Computed values

1. As dangling bond (backed by one As, one Ga and one In) with added S near the interface of Al2O3 on As-terminated In0.5Ga0.5As(001), interface 1 (Al2O3 on the upper As-terminated In0.5Ga0.5As(001) face), 0.9 Å into the In0.5Ga0.5As: HSE06 hybrid DFT (remark: one site in one model; one charge is only metastable; a lower structure may be missing; the passivant also bonds to other atoms; includes a wider rearrangement of the stack; this method missed its lab check) energy of the +1/0 transition level relative to the valence-band edge of In0.5Ga0.5As -0.09 eV, energy of the +1/-1 transition level relative to the valence-band edge of In0.5Ga0.5As -0.23 eV, energy of the 0/-1 transition level relative to the valence-band edge of In0.5Ga0.5As -0.38 eV